Computed values

## orthorhombic NbTaSbO$_7$F (Amm2)
r²SCAN results
remark: doubtful: the cell and its end members may not have kept one structure
energy relative to the composition-weighted average of Nb$_2$SbO$_7$F and Ta$_2$SbO$_7$F in their Cmmm forms: -0.080 meV per atom